DFT results

beta′-molybdenum(VI) oxide in P2_1/c, +2.25% shear strain between [010] and [001] by PBEsol → strain energy per atom 0.999 meV atom⁻¹, tangential stress 1.077 GPa
TaV3Mo4 in Pmmm by HSE06 → formation energy from the elements -0.13 eV atom⁻¹
ordered CaSe0.25Te0.75 in Cmmm, -1.5% uniaxial strain along [010] by r²SCAN → minimum optical phonon frequency ω_min at the Γ point (imaginary modes negative) 62.61 1/cm, average ε_∞ 5.755, orientationally averaged refractive index in the long-wavelength limit 2.399
Lu2BiPO8 in C2 by PBEsol → Θ_D (elastic) 332.7 K
Hf2TiSe3S3 in P1 by optB88-vdW (remark: doubtful: it includes the strain energy of another functional's geometry) → formation energy from the elements -1.57 eV atom⁻¹
Ta2TiIr in Fm-3m by PET-MAD-S 1.6 (machine-learned potential) → longitudinal acoustic velocity (polycrystalline average) 4.326 km s⁻¹, transverse sound velocity v_t of the polycrystalline aggregate 2.125 km s⁻¹, Θ_D (elastic) 280.6 K
MgHf2Pt2 in Immm by PBEsol → K_0 160 GPa
CdIn2SnO6 in R3, +3% uniaxial strain along [1-100], other dimensions held by HSE06 → computed energy gap 2.35 eV
KAlS2 in P-4m2 by PBEsol → effective mass of electrons 0.31 m0
Ni2CuAl3 in P-3m1 by PET-OMat-S (machine-learned potential) → formation energy from the elements -0.52 eV atom⁻¹
Mn2Co4Al3In3 in I4/mmm by r²SCAN (remark: without LO-TO splitting) → highest optical phonon frequency at Γ 288 1/cm
AcCuSeO6 in P312, on the lattice of AcCuTeO6 by r²SCANh → maximum local spin moment 0.957 μB
CsNaSe in P-6m2 by HSE06 → Θ_D (elastic) 158.1 K
CsCl-type barium telluride by rVV10 (remark: without LO-TO splitting) → highest optical phonon frequency at Γ 70 1/cm
Y2NiMg in P4/mmm by PBEsol → formation energy from the elements -0.23 eV atom⁻¹
Cs3FBr2 in P-3m1 by rSCAN (remark: doubtful: it includes the strain energy of another functional's geometry) → formation energy from the elements -2.28 eV atom⁻¹
Na2HfSeO6 in R-3 by HISS+SOC → minimum optical phonon frequency ω_min at the Γ point (imaginary modes negative) 71.56 1/cm
Bi2O2Se in I4/mmm by PBEsol (remark: without LO-TO splitting) → highest optical phonon frequency at Γ 433 1/cm
SrSnSSe in P4/mmm by HSE06 → atomic volume 27.7 Å³ per atom
Ti5TaIr2 in P-4m2 by SevenNet-l3i5 (machine-learned potential) → formation energy from the elements -0.57 eV atom⁻¹
Sc2Ni2Si in Immm, -1.5% biaxial strain in the (001) plane by HSE12s → atomic volume 15.0 Å³ per atom
ZrCoNiSi2 in I-4m2 by HISS → K_0 177 GPa
BaMgO2 in P4/nmm by rigid-ion Morse (force field) (remark: without LO-TO splitting) → highest optical phonon frequency at Γ 614 1/cm
Mn4Co4BiSb3 in P-43m by PBEsol → net magnetic moment μ 1.00 Bohr magnetons per atom
In3BAl2Sb6 in Pmm2 by PBEsol → atomic volume 29.5 Å³ per atom
Cs2SrH4 in I4/mmm by PBEsol → computed E_g (direct) 2.623 eV
Zn2CdHg3O6 in P1 by PBEsol → mean nearest-neighbour (NN) distance of mercury for a coordination number of 4 2.259 Å
Nb11Os in Immm, at 6 GPa by HSE06 → computed energy gap 0.00 eV
CsLiMgS2 in I-4m2 by AFQMC → E_coh 3.637 eV atom⁻¹
cadmium gallate (CdGa2O4) in Fd-3m, on the lattice of CdIn2O4 by r²SCAN → average nearest-neighbor distance ⟨d_NN⟩ 2.158 Å, mean bond length between the Ga site and its 6 nearest neighbours 2.133 Å
Ta2Hf2Ru in I4/mmm by PBEsol (remark: doubtful) → out-of-plane (c-axis) ρλ product 20.18 10⁻¹⁶ Ω m²
MgZnSnO4 in Imma by r²SCANh → computed energy gap 3.70 eV